Calculated properties

At the DFT (r2SCAN) level, TaRuP (P6̄2m, no. 189) (no spin) shows a mass per unit volume of 12.34 g/cm³, a cohesive energy of 6.63 eV atom⁻¹ and a N(E_F) of 0.98 per eV per atom. According to r2SCAN+rVV10, Cd₂AsI₂ (P2₁/c, no. 14) has a mass per unit volume of 5.99 g/cm³ and a cohesive energy of 2.18 eV atom⁻¹. According to DFT (r2SCAN), perovskite scandium chromite has a mass per unit volume of 4.85 g/cm³, an energy relative to competing phases of 22 meV per atom and a cohesive energy of 6.34 eV atom⁻¹. Experiment gives WTe2 (Pmn21) a density of 9.44 g/cm³ (orthorhombic). According to r2SCAN+rVV10, WTe2 (Pmn21) has a mass per unit volume of 9.23 g/cm³, a cohesive energy of 4.58 eV atom⁻¹ and a N(E_F) of 0.133 per eV per atom.